First-principles data

## Th$_{3}$WN$_{6}$ (space group Cmc2$_{1}$)
r²SCAN shifted to the HSE06 gap results
onset of direct absorption at 1 per μm: 3.53 eV
calculated onset above band gap: 0.35 eV
onset of direct absorption at 10 per μm: 3.97 eV
direct absorption at 589 nm: 0.00 per μm
efficiency of an ideal solar cell 0.5 μm thick by direct absorption: 1.1 %

## Na$_{2}$BaMg(PO$_{4}$)$_{2}$ (space group P$\bar{3}$)
r²SCAN shifted to the HSE06 gap results
onset of direct absorption at 1 per μm: 7.64 eV
calculated onset above band gap: 0.55 eV
onset of direct absorption at 10 per μm: 8.55 eV
direct absorption at 589 nm: 0.00 per μm
efficiency of an ideal solar cell 0.5 μm thick by direct absorption: 0.0 %

## CaY$_{2}$SnO$_{6}$ (space group R3)
r²SCAN shifted to the HSE06 gap results
onset of direct absorption at 1 per μm: 5.49 eV
calculated onset above band gap: 0.21 eV
onset of direct absorption at 10 per μm: 5.99 eV
direct absorption at 589 nm: 0.00 per μm
efficiency of an ideal solar cell 0.5 μm thick by direct absorption: 0.0 %

## GaSnO$_{2}$F (space group P4mm)
r²SCAN shifted to the HSE06 gap results
onset of direct absorption at 1 per μm: 3.99 eV
calculated onset above band gap: 0.71 eV
onset of direct absorption at 10 per μm: 4.32 eV
direct absorption at 589 nm: 0.00 per μm
efficiency of an ideal solar cell 0.5 μm thick by direct absorption: 0.0 %

## FrAl(SO$_{4}$)$_{2}$ (space group P$\bar{3}$)
r²SCAN shifted to the HSE06 gap results
onset of direct absorption at 1 per μm: 8.52 eV
calculated onset above band gap: 1.13 eV
onset of direct absorption at 10 per μm: 9.52 eV
direct absorption at 589 nm: 0.00 per μm
efficiency of an ideal solar cell 0.5 μm thick by direct absorption: 0.0 %

## FeAsO4 (space group Imma)
r²SCAN+U shifted to the HSE06 gap results
onset of direct absorption at 1 per μm: 3.72 eV
calculated onset above band gap: 0.13 eV
onset of direct absorption at 10 per μm: 4.07 eV
direct absorption at 589 nm: 0.00 per μm
efficiency of an ideal solar cell 0.5 μm thick by direct absorption: 0.5 %

## Ag2HP3O9 (space group P-1)
r²SCAN shifted to the HSE06 gap results
onset of direct absorption at 1 per μm: 4.65 eV
calculated onset above band gap: 0.71 eV
onset of direct absorption at 10 per μm: 6.72 eV
direct absorption at 589 nm: 0.00 per μm
efficiency of an ideal solar cell 0.5 μm thick by direct absorption: 0.0 %

## PaO$_{2}$Br (space group Cmcm)
r²SCAN shifted to the HSE06 gap with spin–orbit coupling results
onset of direct absorption at 1 per μm: 3.64 eV
calculated onset above band gap: 0.17 eV
onset of direct absorption at 10 per μm: 3.85 eV
direct absorption at 589 nm: 0.00 per μm
efficiency of an ideal solar cell 0.5 μm thick by direct absorption: 0.7 %